[HSE06] In3AlAs2Sb2 (space group R3m), Ge substituting for In (next to 1 As and 3 Sb), 1 in 12 (remark: doubtful: it includes the strain energy of another functional's geometry): substitutional energy = 1.05 eV
[PBEsol] monoclinic RuO2 (space group C2/m), F substituting for O (F_O) (site 1 of 3), sublattice concentration 1/24: substitutional energy = -0.11 eV
[r2SCAN] hexagonal MoN (space group P6_3/mmc), Zr substituting for Mo (Zr_Mo) (site 1 of 2), sublattice concentration 1/36 (remark: doubtful): substitutional energy = -2.38 eV
[r2SCAN] tetragonal LaCoC (space group P4_2/mmc), Zr substituting for La (Zr_La), sublattice concentration 1/8: substitutional energy = -0.11 eV
[r²SCAN+SOC] monoclinic Pd2NiAg3Sn2 (space group Pm), Li substituting for Pd (Li_Pd) (site 2 of 2), sublattice concentration 1/8 (remark: doubtful: it includes the strain energy of another functional's geometry): substitutional energy = -0.21 eV
[rVV10+SOC] cubic PdSe2, Cd substituting for Pd (Cd_Pd), sublattice concentration 1/8: substitutional energy = 0.01 eV
[SevenNet-0+D3(BJ) (machine-learned potential)] cubic Ba2ScAsO6 (space group Fm-3m), F substituting for O (F_O), sublattice concentration 1/24: substitutional energy = -0.54 eV
[MACE-MPA-0+D3(BJ) (machine-learned potential)] monoclinic Al3PAs2 (space group Pm), Te substituting for P (Te_P) (site 1 of 2), sublattice concentration 1/8: substitutional energy = 0.52 eV
[PBEsol] ZrTi3N4 (space group I4/mmm), B substituting for N (next to 4 Ti and 2 Zr), 1 in 16: substitutional energy = 2.81 eV
[HSE06] rhombohedral In4Ga2AlP7 (space group R3m), Hg substituting for In (Hg_In) (site 3 of 4), sublattice concentration 1/12: substitutional energy = 1.79 eV
[r2SCAN] hexagonal Zr5Pb3 (space group P6_3/mcm), Sn substituting for Pb (Sn_Pb), sublattice concentration 1/12: substitutional energy = -0.68 eV
[MS1] thortveitite-type In2Ge2O7 (space group C2/m), Pd substituting for Ge (Pd_Ge), sublattice concentration 1/6 (remark: doubtful: it includes the strain energy of another functional's geometry): substitutional energy = 5.90 eV